formula & system & method & remark & energy of the transition state relative to the neutral passivated site alone and a hole at the valence edge of Si0.75Ge0.25 [eV] & energy of the final state relative to the neutral passivated site alone and a hole at the valence edge of Si0.75Ge0.25 [eV] \\
\hline
SiO$_{2}$ on Si$_{0.75}$Ge$_{0.25}$(110) pseudomorphic to Si & Si dangling bond (backed by three Si, a centre of the Pb family) near the interface, 0.7 Å into the Si0.75Ge0.25 from interface 2, total charge +1, reaction: Si-H → bare Si + H in a nearby bond & HISS & one path at one site in one model; may include a change elsewhere in the stack; the same calculation in HSE06 missed its lab check & 2.63 & 1.79 \\
a Si dangling bond (backed by two Ge and one O) near the interface of HfO2/SiO2 on Si0.75Ge0.25(001) strained to Si & 0.4 Å into the Si0.75Ge0.25 from interface 4, the lower (001) face of Si0.75Ge0.25 against SiO2, total charge +1, reaction: Si-H → bare Si + H in a nearby bond & HISS & one path at one site in one model; the same calculation in HSE06 missed its lab check & 2.95 & 1.82 \\